First-principles data

RuNiSi$_{2}$ in Pmc2$_{1}$ by PET-OMat-S (machine-learned potential) => G$_{Hill}$ 102.3 GPa, modulus of elasticity (Hill average) 260.4 GPa, Poisson's ratio (Voigt–Reuss–Hill average) 0.273, v$_{L}$ (polycrystal) 6.868 km/s, polycrystalline shear wave velocity 3.839 km/s, elastic Debye temperature θ$_{D}$ 542.3 K
In3Al3P3Sb2As in P1 by PET-MAD-S 1.6 (machine-learned potential) => G$_{Hill}$ 31.59 GPa, modulus of elasticity (Hill average) 80.50 GPa, highest Γ-point phonon frequency of the simulation cell 410.6 cm⁻¹, energy relative to the ordered Pmm2 structure -5.429 meV per atom, Poisson's ratio (Voigt–Reuss–Hill average) 0.274, H$_{V}$ (empirical estimate) 4.770 GPa
HgSbSe2 in R-3m by SevenNet-0 (machine-learned potential) => G$_{Hill}$ 10.15 GPa, modulus of elasticity (Hill average) 28.54 GPa, elastic tensor component C$_{11}$ 70.62 GPa, elastic tensor component C$_{12}$ 44.32 GPa, elastic tensor component C$_{13}$ 40.44 GPa, elastic tensor component C$_{33}$ 62.03 GPa
YH$_{2}$F in P4/mmm by vdW-DF-C09 => G$_{Hill}$ 19.75 GPa, modulus of elasticity (Hill average) 52.16 GPa, elastic tensor component C$_{11}$ 103.0 GPa, elastic tensor component C$_{12}$ 4.02 GPa, elastic tensor component C$_{13}$ 6.58 GPa
In$_{2}$PAs in P3m1 by PBEsol => G$_{Hill}$ 28.41 GPa, modulus of elasticity (Hill average) 73.67 GPa, elastic tensor component C$_{11}$ 101.5 GPa, elastic tensor component C$_{12}$ 45.00 GPa, elastic tensor component C$_{13}$ 33.11 GPa, elastic tensor component C$_{33}$ 117.8 GPa
Fe2P-type barium dichloride by PBE+D3(BJ) => G$_{Hill}$ 15.24 GPa, modulus of elasticity (Hill average) 40.09 GPa, elastic tensor component C$_{11}$ 57.45 GPa, elastic tensor component C$_{12}$ 30.64 GPa, elastic tensor component C$_{13}$ 24.89 GPa
OsAs$_{2}$ in Pnnm, on the lattice of FeAs2 by r2SCAN => G$_{Hill}$ 169.7 GPa, modulus of elasticity (Hill average) 432.1 GPa, Poisson's ratio (Voigt–Reuss–Hill average) 0.273, v$_{L}$ (polycrystal) 6.582 km/s, polycrystalline shear wave velocity 3.677 km/s
CdHgZn$_{3}$Se$_{5}$ in Imm2 by PET-MAD-S 1.6 (machine-learned potential) => G$_{Hill}$ 22.58 GPa, modulus of elasticity (Hill average) 59.58 GPa, Poisson's ratio (Voigt–Reuss–Hill average) 0.320, v$_{L}$ (polycrystal) 3.779 km/s, polycrystalline shear wave velocity 1.946 km/s, elastic Debye temperature θ$_{D}$ 221.3 K
PbAl$_{7}$ in P4/mmm by PET-OMat-S (machine-learned potential) => G$_{Hill}$ 16.14 GPa, modulus of elasticity (Hill average) 44.08 GPa, elastic tensor component C$_{11}$ 70.80 GPa, elastic tensor component C$_{12}$ 45.01 GPa, elastic tensor component C$_{13}$ 45.26 GPa, elastic tensor component C$_{33}$ 78.76 GPa
SrAlGeH in P3m1 by r2SCAN => G$_{Hill}$ 43.51 GPa, modulus of elasticity (Hill average) 102.8 GPa, elastic tensor component C$_{11}$ 144.2 GPa, elastic tensor component C$_{12}$ 36.50 GPa, elastic tensor component C$_{13}$ 20.81 GPa
hexagonal cadmium(II) telluride by AM05 => G$_{Hill}$ 12.52 GPa, modulus of elasticity (Hill average) 33.67 GPa, elastic tensor component C$_{11}$ 54.60 GPa, elastic tensor component C$_{12}$ 29.69 GPa, elastic tensor component C$_{13}$ 23.87 GPa; vs measured: CdTe (F-43m): shear modulus = 14.2 GPa; CdTe (zincblende, F-43m): Young's modulus = 37 GPa
BiRuAl$_{2}$O$_{6}$ in R3 by SevenNet-0 (machine-learned potential) => G$_{Hill}$ 60.05 GPa, modulus of elasticity (Hill average) 158.1 GPa, elastic tensor component C$_{11}$ 253.1 GPa, elastic tensor component C$_{12}$ 131.2 GPa, elastic tensor component C$_{13}$ 87.29 GPa, elastic tensor component C$_{33}$ 195.9 GPa
SnPbSi$_{6}$ in R3m by GFN1-xTB (tight binding) => G$_{Hill}$ 13.13 GPa, modulus of elasticity (Hill average) 35.99 GPa, elastic tensor component C$_{11}$ 93.12 GPa, elastic tensor component C$_{12}$ 43.93 GPa, elastic tensor component C$_{13}$ 21.54 GPa, elastic tensor component C$_{33}$ 68.24 GPa
Ni$_{3}$SeO$_{6}$ in R3 by PET-OMat-S (machine-learned potential) => G$_{Hill}$ 81.86 GPa, modulus of elasticity (Hill average) 209.8 GPa, elastic tensor component C$_{11}$ 293.8 GPa, elastic tensor component C$_{12}$ 120.2 GPa, elastic tensor component C$_{13}$ 91.95 GPa, elastic tensor component C$_{33}$ 253.5 GPa
Ba$_{2}$NdPaO$_{6}$ in Fm$\bar{3}$m by MACE-MPA-0 (machine-learned potential) => G$_{Hill}$ 49.06 GPa, modulus of elasticity (Hill average) 128.7 GPa, elastic tensor component C$_{11}$ 213.9 GPa, elastic tensor component C$_{12}$ 64.05 GPa, elastic tensor component C$_{44}$ 36.72 GPa, Poisson's ratio (Voigt–Reuss–Hill average) 0.312
InB$_{3}$P$_{4}$ in P$\bar{4}$3m by PET-MAD-S 1.6 (machine-learned potential) => G$_{Hill}$ 76.32 GPa, modulus of elasticity (Hill average) 191.5 GPa, elastic tensor component C$_{11}$ 208.8 GPa, elastic tensor component C$_{12}$ 90.71 GPa, elastic tensor component C$_{44}$ 90.63 GPa, Poisson's ratio (Voigt–Reuss–Hill average) 0.255